formula; symmetry; method; result; expt.
2H-molybdenum disulfide; P63/mmc; r2SCAN+rVV10; "density 4.90 g/cm³; energy above competing phases -259 meV/atom; cohesive energy 5.04 eV/atom"; density = 5060 kg/m³ (hexagonal, 298 K), cohesive energy = 1488.1 kJ/mol (molybdenite-2H, 298 K, enthalpy of atomisation from thermochemical data)
L12 scandium trialuminide; -; DFT (r2SCAN); "density 3.06 g/cm³; energy above competing phases -83 meV/atom; cohesive energy 4.18 eV/atom; states at Fermi level 0.30 per eV per atom"; density = 3.032 g/cm³ (X-ray density)